Compound  Symmetry  System  Theory  E_vac − E_CBM [eV]
dipotassium molybdate  C2/m, No. 12  (001) face, O termination above O and K, from the bulk band edges  HSE06  1.83
CdGeAsP  Cc  (010) surface, ending in P over Ge, from the bulk band edges  r²SCAN  4.49
In₃Ru  P4₂/mnm, No. 136  (001) face, In termination above In, from the bulk band edges  HSE06  3.35
SnWO4  Pnna  (010) surface, ending in half a plane of Sn over O, from the bulk band edges  HSE06  3.36